Q: What does DFT (r2SCAN) give for RbCsTe (space group #129)?
A: The unit-cell edge length a is 6.186 Å, the unit-cell parameter c is 8.767 Å, the mass density is 3.425 g/cm3, the mean nearest-neighbour distance is 3.769 Å, the shortest bond length from Rb to its first coordination sphere is 3.722 Å and the distance from Rb to its farthest first-shell neighbor is 3.722 Å.

Q: What does DFT (r2SCAN) give for Al$_6$Os$_3$Ti$_2$Hf (space group #44)?
A: The unit-cell edge length a is 4.360 Å, the cell length b is 13.08 Å, the unit-cell parameter c is 6.239 Å, the mass density is 9.401 g/cm3, the mean nearest-neighbour distance is 2.639 Å and the average distance from Os to its 14 nearest neighbors is 2.859 Å.

Task: estimate the DFT (r2SCAN) result for AuSr$_2$ (space group #58) (under biaxial strain of +2.4% in the (010) plane).
Answer: unit-cell edge length a 7.425 Å, cell length b 7.407 Å, unit-cell parameter c 4.640 Å, mass density 4.844 g/cm3, mean nearest-neighbour distance 3.139 Å and shortest bond length from Sr to its first coordination sphere 3.139 Å

Task: estimate the DFT (r2SCAN) result for InN (space group #216).
Answer: unit-cell edge length a 4.999 Å, mass density 6.849 g/cm3, mean nearest-neighbour distance 2.165 Å and average distance from In to its 4 nearest neighbors 2.165 Å
In experiments on it, a = 4.98 Å (cubic, 300 K) and the density is 6.97 g/cm³ (cubic, X-ray).

Task: estimate the DFT (r2SCAN) result for Hf2Zr4B3C (space group C2).
Answer: unit-cell edge length a 5.890 Å, cell length b 10.15 Å, unit-cell parameter c 5.883 Å, mass density 7.683 g/cm3, mean nearest-neighbour distance 2.348 Å and β angle of the conventional unit cell 109.6 °

Q: What does DFT (r2SCAN) give for RbH (space group #194)?
A: The unit-cell edge length a is 4.122 Å, the unit-cell parameter c is 7.224 Å, the mass density is 2.702 g/cm3, the mean nearest-neighbour distance is 2.988 Å and the average distance from Rb to its 6 nearest neighbors is 2.988 Å.
Experiment gives RbH (cubic, Fm-3m) a density of 2.6 g/cm³ (298 K).

Task: estimate the DFT (r2SCAN) result for Ni$_2$HfSi$_2$ (space group #139) (under uniaxial strain of +2% in the [001] direction).
Answer: unit-cell edge length a 3.696 Å, unit-cell parameter c 9.813 Å, mass density 8.723 g/cm3, mean nearest-neighbour distance 2.377 Å, shortest bond length from Hf to its first coordination sphere 2.859 Å and distance from Hf to its farthest first-shell neighbor 3.071 Å

Task: estimate the DFT (r2SCAN) result for ordered Si$_{0.5}$Ge$_{0.125}$Sn$_{0.375}$ (space group #3) (under uniaxial strain of +2.4% in the [001] direction).
Answer: unit-cell edge length a 5.827 Å, cell length b 5.885 Å, unit-cell parameter c 6.020 Å, mass density 4.353 g/cm3, mean nearest-neighbour distance 2.498 Å and shortest bond length from Sn to its first coordination sphere 2.590 Å

Q: What does DFT (r2SCAN) give for rock-salt ZrN?
A: The unit-cell edge length a is 4.586 Å, the mass density is 7.246 g/cm3, the mean nearest-neighbour distance is 2.293 Å, the shortest bond length from Zr to its first coordination sphere is 2.293 Å and the distance from Zr to its farthest first-shell neighbor is 2.293 Å.
Measurements on it find a = 4.578 Å (fcc) and a density of 7.32 g/cm³ (theoretical density).

Task: estimate the DFT (r2SCAN) result for ZnCd$_5$S$_4$Se$_2$ (space group #25).
Answer: unit-cell edge length a 4.138 Å, cell length b 12.52 Å, unit-cell parameter c 5.892 Å, mass density 4.973 g/cm3 and mean nearest-neighbour distance 2.504 Å

Task: estimate the hybrid DFT (HSE06) result for Mn$_2$ZrO$_6$ (space group #162) (at p = 10 GPa) (remark: not the ground state).
Answer: unit-cell edge length a 4.785 Å, unit-cell parameter c 4.477 Å, mass density 5.556 g/cm3, mean nearest-neighbour distance 1.882 Å, shortest bond length from Mn to its first coordination sphere 1.856 Å and distance from Mn to its farthest first-shell neighbor 1.856 Å

Task: estimate the DFT (r2SCAN) result for WBaSe$_4$ (space group #141) (under biaxial strain of +2% in the (001) plane).
Answer: unit-cell edge length a 10.53 Å, unit-cell parameter c 8.176 Å, mass density 4.670 g/cm3, mean nearest-neighbour distance 2.482 Å, shortest bond length from Ba to its first coordination sphere 3.312 Å and distance from Ba to its farthest first-shell neighbor 3.457 Å

Q: What does DFT (r2SCAN) give for CdKP (space group #194)?
A: The unit-cell edge length a is 4.396 Å, the unit-cell parameter c is 9.946 Å, the mass density is 3.640 g/cm3 and the mean nearest-neighbour distance is 2.877 Å.

Task: estimate the DFT (PBEsol) result for GaPdMg (space group #187).
Answer: unit-cell edge length a 4.349 Å, unit-cell parameter c 2.959 Å, mass density 6.866 g/cm3 and mean nearest-neighbour distance 2.646 Å

Q: What does r2SCAN+rVV10 give for WF3 (space group C2/m) (+2.4% biaxial strain in the (001) plane)?
A: The unit-cell edge length a is 4.647 Å, the cell length b is 8.043 Å, the unit-cell parameter c is 5.355 Å, the mass density is 8.351 g/cm3, the mean nearest-neighbour distance is 2.064 Å and the shortest bond length from W to its first coordination sphere is 2.063 Å.

Task: estimate the hybrid DFT (HSE06) result for ordered Cd$_{0.75}$Zn$_{0.25}$S$_{0.125}$Se$_{0.875}$ (space group #156).
Answer: unit-cell edge length a 4.238 Å, unit-cell parameter c 27.85 Å, mass density 5.329 g/cm3, mean nearest-neighbour distance 2.567 Å, shortest bond length from Cd to its first coordination sphere 2.543 Å and distance from Cd to its farthest first-shell neighbor 2.665 Å

Q: What does DFT (r2SCAN) give for ZnPd$_3$ (space group #166)?
A: The unit-cell edge length a is 5.481 Å, the unit-cell parameter c is 6.695 Å, the mass density is 11.00 g/cm3, the mean nearest-neighbour distance is 2.736 Å and the average distance from Zn to its 12 nearest neighbors is 2.738 Å.

Q: What does DFT (r2SCAN) give for Ni$_5$V (space group #12) (under uniaxial strain of +1% in the [001] direction)?
A: The unit-cell edge length a is 7.901 Å, the cell length b is 3.432 Å, the unit-cell parameter c is 5.027 Å, the mass density is 8.881 g/cm3, the mean nearest-neighbour distance is 2.445 Å and the shortest bond length from Ni to its first coordination sphere is 2.445 Å.

Task: estimate the DFT (r2SCAN) result for CrTi$_2$ (space group #63) (under uniaxial strain of +1.2% in the [010] direction).
Answer: unit-cell edge length a 3.059 Å, cell length b 12.98 Å, unit-cell parameter c 4.571 Å, mass density 5.407 g/cm3, mean nearest-neighbour distance 2.468 Å and shortest bond length from Ti to its first coordination sphere 2.464 Å

Q: What does DFT (r2SCAN) give for NiPtTi$_2$Ge$_2$ (space group #160) (under uniaxial strain of -2% in the [0001] direction)?
A: The unit-cell edge length a is 4.115 Å, the unit-cell parameter c is 19.71 Å, the mass density is 8.530 g/cm3, the mean nearest-neighbour distance is 2.443 Å, the shortest bond length from Ni to its first coordination sphere is 2.383 Å and the distance from Ni to its farthest first-shell neighbor is 2.490 Å.

Task: estimate the DFT (r2SCAN) result for PtSO$_4$ (space group #82).
Answer: unit-cell edge length a 6.001 Å, unit-cell parameter c 4.067 Å, mass density 6.600 g/cm3 and mean nearest-neighbour distance 1.573 Å

Q: What does DFT (PBEsol) give for PdPt$_2$Co (space group #2)?
A: The unit-cell edge length a is 2.713 Å, the cell length b is 4.683 Å, the unit-cell parameter c is 4.675 Å, the mass density is 16.48 g/cm3, the mean nearest-neighbour distance is 2.700 Å and the average distance from Pd to its 12 nearest neighbors is 2.705 Å.

Task: estimate the rVV10 result for Sb3GaSe4Te2 (space group Cm).
Answer: unit-cell edge length a 20.01 Å, cell length b 4.177 Å, unit-cell parameter c 7.107 Å, mass density 5.638 g/cm3, mean nearest-neighbour distance 2.752 Å and β angle of the conventional unit cell 93.86 °

Task: estimate the DFT (r2SCAN) result for ordered Si$_{0.5}$Ge$_{0.5}$O$_2$ (space group #9) (under biaxial strain of +0.8% in the (001) plane).
Answer: unit-cell edge length a 5.032 Å, cell length b 8.937 Å, unit-cell parameter c 8.398 Å, mass density 2.897 g/cm3, shortest bond length from Si to its first coordination sphere 1.618 Å and distance from Si to its farthest first-shell neighbor 1.623 Å